Simulation summary

Within HSE06, an O vacancy with added 2 F near the interface of amorphous HfO2 on amorphous SiO2 (2.7 Å into the amorphous HfO2 from interface 1) (remark: one site in one model; this method missed its lab check) is found to have a one third of the trace of the 17O hyperfine tensor A, atom with the most spin, charge state +1 of -57.9 MHz.